a 4-atom Mo cluster on monolayer MoTe2, lowest form found, unreacted with the surface
functional: rev-vdW-DF2
remark: the same calculation in r2SCAN+rVV10 missed its lab check; rests on an intact structure that is metastable against reacting with the surface
reaction energy for dissociation into adsorbed fragments of 2 and 2 atoms: 3.13 eV

cluster of 4 Ru atoms on Si(111) with each top Si atom bonded to one CH$_{3}$, most stable structure located, not reacted with the substrate
functional: rev-vdW-DF2
remark: the same calculation in r2SCAN+rVV10 missed its lab check; a much lower form may have been missed; rests on an intact structure that is metastable against reacting with the surface
reaction energy for dissociation into adsorbed fragments of 2 and 2 atoms: 5.22 eV

Rh_n cluster (n = 4) on a clean wurtzite ZnO(10-10) slab, most stable structure located, not reacted with the substrate
functional: rev-vdW-DF2
remark: the same calculation in r2SCAN+rVV10 missed its lab check; rests on an intact structure that is metastable against reacting with the surface; its magnetic state differs between methods
reaction energy for dissociation into adsorbed fragments of 2 and 2 atoms: 2.16 eV

4-atom W cluster on bare β-Si$_{3}$N$_{4}$(0001), most stable structure located, not reacted with the substrate
functional: r2SCAN+rVV10
remark: this method missed its lab check; rests on an intact structure that is metastable against reacting with the surface; the surface is metastable, as it has a lower form
reaction energy for dissociation into adsorbed fragments of 2 and 2 atoms: -0.33 eV

Ir_4 cluster on monolayer WS$_{2}$, most stable structure located, not reacted with the substrate
functional: rev-vdW-DF2
remark: the same calculation in r2SCAN+rVV10 missed its lab check; rests on an intact structure that is metastable against reacting with the surface
reaction energy for dissociation into adsorbed fragments of 2 and 2 atoms: 4.16 eV